Within DFT-PBEsol, Mn solute at the Σ9 (114)[1-10] STGB in bcc Mo (substitutional solute on the Mo site, 2.37 atoms nm⁻²) (remark: the functionals differ on the solute's moment) is found to have a Mn impurity moment of 0.00 μ_B. Within DFT (LDA), the Mn-decorated Σ13 [-111](431) symmetrical tilt boundary in fcc copper (substitutional solute on the Cu site, 3.07 atoms nm⁻²) is found to have a Mn impurity moment of 3.75 μ_B. Within DFT (LDA), manganese at a Σ5 (001) twist grain boundary in face-centered cubic rhodium (substitutional solute on the Rh site, 1.38 atoms nm⁻²) is found to have a Mn impurity moment of 3.35 μ_B. Within DFT (LDA), Mn substituting for Al at the Σ5 (310)[001] symmetric tilt grain boundary in CsCl-type RuAl (3.55 solute atoms per nm²) is found to have a Mn impurity moment of 2.95 μ_B. Within DFT-PBEsol, Mn on the Sc site at the Σ5 (310)[001] symmetric tilt grain boundary of L1_2 Al3Sc (GB solute coverage = 0.95 atoms nm⁻²) is found to have a Mn impurity moment of 2.90 μ_B. the fcc Ir Σ9 (221)[1-10] symmetrical tilt grain boundary containing Mn (substitutional solute on the Ir site, 4.51 atoms nm⁻²) was studied in DFT (LDA), where its Mn impurity moment equals 2.38 μ_B. Mn at the symmetric (11-21)[1-100] tilt GB in Ru (hcp) (substitutional solute on the Ru site, 1.19 atoms nm⁻²) was studied in DFT-PBEsol, where its Mn impurity moment equals 2.25 μ_B. Mn on the Ti sublattice at the (011) twin in C54 TiSi2 (0.88 solute atoms per nm², with a the shortest axis and c the longest) was studied in DFT (LDA) (remark: the solute's site lies off the boundary plane; the functionals differ on the solute's moment), where its Mn impurity moment equals 0.00 μ_B. Mn substituting for Al at the Σ3 (112)[1-10] symmetric tilt grain boundary in CsCl-type NiAl (1.24 solute atoms per nm²) was studied in DFT (LDA), where its Mn impurity moment equals 3.14 μ_B.